Computed values

optB88-vdW predicts that AgCuHfIn in #216 has a density of states N(E) averaged over approximately E_F ± 0.2 eV of 0.343 states/eV per atom and an average band velocity magnitude at E_F of 7.141 10⁵ m/s.

DFT (r2SCAN) predicts that AgAu2CuSn2(110) in #67 (10.6 Å film) has a surface energy per unit area of 0.7 J/m^2.

vdW-DF2 gives ordered GaP0.5Sb0.5 in #31 a bulk modulus B of 43 GPa.

DFT (r2SCAN) predicts that CrF6Na in #225 has an a-axis length of 8.063 angstrom.

vdW-DF-C09 gives wolframite-type ScTaO4 in P2/c a calculated widest band gap in the vicinity of the Fermi level of 4.058 eV and a calculated electronic gap between occupied and empty levels of 4.058 eV.

DFT (r2SCAN) predicts that ordered In0.2Ga0.8Sb in #82 has a formation energy from the elements of -0.2 eV/atom.

vdW-DF gives a La-for-Sr substitution in NNi2Si2Sr in #139 (1 in 5) a density of states N(E) averaged over approximately E_F ± 0.4 eV of 0.371 states/eV per atom.

PET-OMat-S (machine-learned potential) gives the (10-10) surface of Be2Ru in P63/mmc (7.5 Å film) a surface energy per unit area of 2.8 J/m^2.

DFT (r2SCAN) predicts that the (001) surface of NbCoGe in Pnma (10.6 Å film) has a surface energy per unit area of 2.9 J/m^2.

r2SCAN+SOC predicts that the (100) surface of ScRuPtSn in I-4m2 (10.7 Å film) has a density of states N(E) averaged over approximately E_F ± 0.2 eV of 0.490 states/eV per atom.

hybrid DFT (HSE06) predicts that Hf2IrO8Ti(010) in #35 (10.1 Å film) (remark: doubtful: it includes the strain energy of another functional's geometry) has a surface energy per unit area of 1.0 J/m^2.

N12 gives B2GaP3(100) in #44 (10.1 Å film) a valence band maximum below the vacuum level of 5.2 eV.

DFT-PBEsol gives a Te-for-Se substitution (next to 2 Cu and 3 Sc) in CuScSe2 in #10 (1 in 16) a substitution energy E_sub of 0.9 eV.

hybrid DFT (HSE06) gives perovskite GdNiO3(100) in #62 (10.9 Å film) a density of states N(E) averaged over approximately E_F ± 0.2 eV of 0.051 states/eV per atom, a spin polarization around the Fermi energy of 100 % and a largest atomic spin magnetic moment of 6.941 Bohr magnetons.

HISS gives CN2Ti3 in #63 a density of states N(E) averaged over approximately E_F ± 0.4 eV of 0.273 states/eV per atom.

DFT (r2SCAN) predicts that the (001) surface of Fe in Fm-3m (10.2 Å film) (remark: doubtful) has a work function φ of 5.0 eV. Measurements on Fe (Im-3m) find a work function of 4.4 eV ((001) face, approximate value).